{"formula": "tetragonal FeCo4Al3", "sg": "P4/mmm, no. 123", "xc": "r2SCAN", "remark": "metallic, and in good metals electrons carry most of the heat", "B/G ratio": 1.50, "longitudinal sound velocity [km s⁻¹]": 7.30, "transverse sound velocity [km s⁻¹]": 4.33, "vm [km s⁻¹]": 4.80, "ΘD [K]": 635, "minimum lattice thermal conductivity [W/m·K]": 1.8}
{"formula": "orthorhombic HfCo6Ga5", "sg": "Cmmm, no. 65", "xc": "r2SCAN", "5d-projected local density of states at the Fermi level per eV per hafnium atom": 0.19, "3d-projected local density of states at the Fermi level per eV per cobalt atom": 0.36, "4s-projected local density of states at the Fermi level per eV per gallium atom": 0.018, "4p-projected local density of states at the Fermi level per eV per gallium atom": 0.12}